Computed values

Crystal & System & Functional & Remark & Length of the shortest bond formed by the La atom, with O [Å] & Bader partial charge of La [e] \\
\hline
La on Ti's site in a stack of amorphous HfO2 between TiN(001) electrodes with 5.2 more O per nm² & 1.2 Å from the electrode's outer plane at interface 1, at a site bonded to 5 N + 1 O, 8.6×10¹³ per cm² & DFT (r2SCAN) & one site in one model & 2.430 & 2.06 \\